Simulation summary

Crystal & Symmetry & Method & Result \\
\hline
orthorhombic Dy$_{2}$Ni$_{2}$Sn & Immm & r2SCAN meta-GGA & energy of formation -0.61 eV/atom \\
rhombohedral KFe$_{8}$Sc$_{15}$S$_{32}$ & R$\bar{3}$m & r2SCAN meta-GGA & energy of formation -1.62 eV/atom \\
tetragonal ScIn(PO$_{4}$)$_{2}$ & I$\bar{4}$m2 & r2SCAN meta-GGA & shear modulus 77 GPa; Young's modulus 200 GPa \\
perovskite YGaO$_{3}$ & - & HSE06 hybrid DFT & theoretical band gap 5.82 eV \\
monoclinic CoVO$_{4}$ & C2/m & r2SCAN+U & theoretical band gap 2.13 eV \\
Ag6Mn5AuF36 & P-1 & r2SCANh & volume 13.0 Å³/atom \\
cubic SrMg$_{15}$O$_{16}$ & Im$\bar{3}$m & r2SCAN meta-GGA & volume 9.8 Å³/atom \\
Nb11ReSi24 & C222 & r2SCAN meta-GGA & density 6.03 g/cm³; energy above competing phases 12 meV/atom; cohesive energy 5.80 eV/atom; states at Fermi level 0.33 per eV per atom \\
rhombohedral Ca$_{3}$Ge$_{2}$S$_{2}$ (10$\bar{1}$7) & R$\bar{3}$m & r2SCAN meta-GGA & work function 3.28 eV \\
monoclinic Mg$_{25}$Al$_{2}$O$_{28}$ & C2/m & r2SCAN meta-GGA & shear modulus 129 GPa; Young's modulus 309 GPa \\
monoclinic Cu$_{7}$GaAl$_{6}$O$_{14}$ & C2/m & r2SCAN meta-GGA & bulk modulus 186 GPa \\
rhombohedral Pd$_{5}$Ge$_{4}$ & R$\bar{3}$ & r2SCAN meta-GGA & volume 15.8 Å³/atom \\